First-principles data

PET-OMAD-S (machine-learned potential) gives InGaPAs [P3m1] a bulk modulus of 62 GPa. r²SCAN predicts that L12 Pt3Sn [#221] has a bulk modulus of 223 GPa. LDA gives GePb3 [#122] a bulk modulus of 40 GPa. MACE-MPA-0 (machine-learned potential) predicts that Mg2Hg2STe3 [R3m] has a bulk modulus of 37 GPa. MACE-MPA-0 (machine-learned potential) predicts that HgMn3Te4 [#160] (remark: not the ground state) has a bulk modulus of 41 GPa. SevenNet-0 (machine-learned potential) predicts that Sr3PbTe4 [P4/mmm] has a bulk modulus of 31 GPa. PET-OMat-S (machine-learned potential) gives TaHfVO6 [#102] a bulk modulus of 206 GPa. PET-OMat-S (machine-learned potential) predicts that LaTi2InC [P4/mmm] has a bulk modulus of 95 GPa. SevenNet-l3i5 (machine-learned potential) predicts that YLuZr [P3m1] has a bulk modulus of 67 GPa. rVV10 predicts that WSn2S5Se [#156] has a bulk modulus of 41 GPa. Stillinger-Weber (force field) predicts that Hg4STe2Se [Cm] has a bulk modulus of 49 GPa. r²SCAN predicts that SrMgGaGe2 [I-4m2] has a bulk modulus of 53 GPa. PBEsol predicts that ZnMo4SiC2 [#187] has a bulk modulus of 217 GPa. PET-MAD-S 1.6 (machine-learned potential) predicts that ordered VGe0.5Si1.5 [#38] has a bulk modulus of 167 GPa. PET-MAD-S 1.6 (machine-learned potential) predicts that Ga3InN3Sb [#156] (remark: doubtful: the cell is unstable against strain in DFT) has a bulk modulus of 71 GPa. HSE06 gives PbCu2Mg3 [#123] a bulk modulus of 52 GPa.